Simulation summary

HfGeTe4 [Cmc2_1] | an independent-particle absorption spectrum (r²SCAN+rVV10, shifted to G0W0's gap) | linear absorption coefficient at a wavelength of 1064 nm 0.87 per μm | 1064 nm birefringence 0.786 | RI at 1064 nm 3.98 | calculated blueshift of the optical absorption onset from the electronic band gap 0.36 eV
HfLiCsSe3 [Cmcm] | r²SCAN+rVV10 | crystal density 5.78 g/cm³ | cohesion energy 4.44 eV per atom
Co2Y2Ca [R-3m] | PBEsol | calculated band gap 0.00 eV
ZrO4C [Amm2] | r²SCAN, of the electrons alone | birefringence magnitude 0.095 | refractive index n 2.083
MoSc2C2N [P6_3/mmc] | linear response in PBEsol | electron-phonon mass enhancement parameter λ 1.77
Li2Ba2MoO6 [R-3m] | r²SCAN | total magnetic moment per atom 0.00 μB per atom
LiSc2F7 [P4/mbm] | HSE06 | calculated minimum direct band gap 7.93 eV
Be2Nb [Fd-3m] | linear response in PBEsol | electron-phonon mass enhancement parameter λ 0.33
Cd2WS4Cl2 [C222] | r²SCAN+rVV10 | formation enthalpy -0.76 eV per atom
Nb2NaCS2 [P-3m1] | PBEsol | bulk resistivity at room temperature 59.9 μΩ cm
Bi2Ca3 [P-3m1], temperature: 300 | Boltzmann equation in PET-OMat (on a structure that the potential relaxed and DFT didn't) | directionally averaged lattice contribution to the thermal conductivity at 300 K (MLFF + BTE) 1.60 W/(m K) | largest principal value of the lattice thermal conductivity tensor at 300 K (machine learning interatomic potential, phonon BTE) 1.70 W/(m K) | Boltzmann-transport lattice thermal conductivity κ_l along the poorest-conducting direction at 300 K from a machine-learned force field 1.50 W/(m K) | κ_L anisotropy (max/min) at 300 K from the phonon BTE with an ML potential 1.19 | mean phonon thermal conductivity κ_ph at 300 K for isotopically pure material (Boltzmann transport, machine-learned force field) 1.60 W/(m K) | MLIP-BTE average phonon linewidth normalized by frequency at 300 K 4.2 %
Sr6Si2NH [I4/m] | r²SCAN | formation enthalpy -0.59 eV per atom
NiF3 [R-3] | r²SCAN | calculated minimum direct band gap 1.03 eV
Tl2WO4 [C2/m] | r²SCAN | crystal density 7.88 g/cm³ | cohesion energy 5.11 eV per atom [experimental value: Tl2WO4 (hexagonal): density 7.854 g/cm³]
Zr5BBi3 [P63/mcm] | a learned potential, at 300 K with vibrations, on a structure that the potential relaxed and DFT didn't | vibrationally corrected equilibrium volume at 300 K (machine learning interatomic potential) 20.84 Å³ per atom
Sn3SrBa3Si [Pmn2_1] | r²SCAN | average volume per atom 36.5 Å³ per atom
CuAs3 [Im-3m] | r²SCAN | crystal density 6.74 g/cm³ | cohesion energy 2.92 eV per atom | density of states at the Fermi level 0.514 per eV per atom
BiSrCsO3 [P6_3mc] | r²SCAN | formation enthalpy -1.94 eV per atom
BiPoI [P-3m1] | r²SCAN+rVV10 | crystal density 7.63 g/cm³ | formation energy ΔE_cp relative to the most competing phases 11 meV/atom | cohesion energy 2.50 eV per atom
PbBrCl [Pnma] | rev-vdW-DF2 | total magnetic moment per atom 0.00 μB per atom
NaMgF3 [Pnma] | r²SCAN | electronic contribution to the dielectric constant 1.91
InZnSbTe [R3m] | r²SCAN+rVV10 | formation enthalpy -0.32 eV per atom
Sn2KI4Br [I4/mcm] | r²SCAN+rVV10 | largest principal effective mass of holes 1.86 mₑ | vertical energy spacing from the valence band edge to the next band below 0.41 eV | smallest splitting between the lowest and next conduction bands near the conduction band minimum 0.11 eV | minimum energy spacing between the highest and second-highest valence bands near the band edge 0.03 eV
BiLiSe2 [Fdd2] | r²SCAN+D4 | crystal density 6.40 g/cm³ | formation energy ΔE_cp relative to the most competing phases 26 meV/atom